First-principles data

Task: estimate the rev-vdW-DF2 result for a bilayer of H-MoSTe (S-Mo-Te from the bottom) in AbA BcB stacking (bottom-up stacking notation, uppercase anions) (remark: not checked against measurements; rough, as the gap is nearly or fully closed).
Answer: electrostatic potential of the top vacuum region relative to the bottom one 2521.9 mV, interlayer shear mode frequency in the rigid-layer approximation 20.4 cm-1 and rigid-layer LBM frequency 30.9 cm-1

Task: estimate the HSE06-D3(BJ) on r²SCAN+rVV10 geometries result for SnSSe over SnS2 (S, Sn and Se planes from the bottom up) at the AbC AbC/AbC BcA midpoint stacking (stacking sequence read from the bottom up, capital letters denote anions, lattice-matched by strain) (remark: not checked against measurements).
Answer: electrostatic potential of the top vacuum region relative to the bottom one 317.7 mV

Task: estimate the optB86b-vdW result for the AbBcA BaCcB configuration of double-layer Ga2Te3 (α-In2Se3 structure type, outer cations tetrahedral, inner cations octahedral) (bottom-up stacking notation, uppercase anions) (remark: not checked against measurements; rough, as the gap is nearly or fully closed; a layer's own planes slip at some shifts, so it may keep its form only by symmetry).
Answer: electrostatic potential of the top vacuum region relative to the bottom one 17.3 mV, interlayer shear mode frequency in the rigid-layer approximation 12.3 cm-1, rigid-layer LBM frequency 20.4 cm-1 and electrostatic potential offset Δφ of the upper layer relative to the lower (averaged over atomic positions) 9.0 mV

Q: What does optB86b-vdW give for the bilayer with PtSe2 below and PtSSe above, AbC CaB stacking, PtSSe layered S-Pt-Se from the bottom (stacking sequence read from the bottom up, capital letters denote anions, lattice-matched by strain) (remark: not checked against measurements)?
A: The electrostatic potential of the top vacuum region relative to the bottom one is 576.7 mV.

Q: What does rev-vdW-DF2 give for a bilayer of GaSe-type Ga2SSe (S-Ga-Ga-Se from the bottom) on GaS in AbbA AbbA stacking (stacking sequence read from the bottom up, capital letters denote anions, lattice-matched by strain) (remark: not checked against measurements)?
A: The electrostatic potential of the top vacuum region relative to the bottom one is 249.1 mV.

Task: estimate the optB86b-vdW result for bilayer GaSe-structure Ga2SeTe in AbbA BccB stacking with Se faces meeting at the interface (Te-Ga-Ga-Se below, Se-Ga-Ga-Te above) (bottom-up stacking notation, uppercase anions) (remark: not checked against measurements).
Answer: electrostatic potential of the top vacuum region relative to the bottom one -14.0 mV, interlayer shear mode frequency in the rigid-layer approximation 13.6 cm-1, rigid-layer LBM frequency 23.2 cm-1 and electrostatic potential offset Δφ of the upper layer relative to the lower (averaged over atomic positions) -16.1 mV

Task: estimate the rev-vdW-DF2 result for a parallel bilayer of GaSe-type InS on ZrSe2 midway between AbC AbbA and AbC BccB stacking (stacking sequence read from the bottom up, capital letters denote anions, lattice-matched by strain) (remark: not checked against measurements).
Answer: electrostatic potential of the top vacuum region relative to the bottom one -13.9 mV

Q: What does rev-vdW-DF2 give for a bilayer of boron phosphide on WSSe (Se-W-S from the bottom) midway between AbA Ba and AbA Cb stacking (sites lettered from the bottom, anions in capitals, strained to a common lattice) (remark: not checked against measurements)?
A: The electrostatic potential of the top vacuum region relative to the bottom one is -572.1 mV.

Q: What does HSE06-D3(BJ) on r²SCAN+rVV10 geometries give for a parallel bilayer of CdI2-type ZnCl2 on GaS in AbbA BcA stacking (stacking sequence read from the bottom up, capital letters denote anions, lattice-matched by strain) (remark: not checked against measurements)?
A: The electrostatic potential of the top vacuum region relative to the bottom one is 72.2 mV.

Task: estimate the HSE06-D3(BJ) on r²SCAN+rVV10 geometries result for HfSSe over ZrS2 (S, Hf and Se planes from the bottom up) at the AbC AbC/AbC BcA midpoint stacking (stacking sequence read from the bottom up, capital letters denote anions, lattice-matched by strain) (remark: not checked against measurements).
Answer: electrostatic potential of the top vacuum region relative to the bottom one -27.1 mV

Q: What does rev-vdW-DF2 give for monolayer CdCl2 on monolayer SnSe2 (parallel, AbC BcA stacking) (stacking sequence read from the bottom up, capital letters denote anions, lattice-matched by strain) (remark: not checked against measurements)?
A: The electrostatic potential of the top vacuum region relative to the bottom one is 57.0 mV, the interlayer shear mode frequency in the rigid-layer approximation is 14.0 cm-1 and the rigid-layer LBM frequency is 28.3 cm-1.